Ni4AuS8 (F-43m), Fe replacing Au, substitution level 1/4 by r2SCAN+rVV10 → substitutional energy -1.19 eV